Calculated properties

formula & symmetry & system & theory & calculated bandgap energy [eV] \\
\hline
trigonal Ca$_{2}$Al$_{2}$S$_{5}$ & P$\bar{3}$m1 & same cell size and shape as Ca$_{2}$Al$_{2}$Se$_{5}$ & MN12-SX & 2.6 \\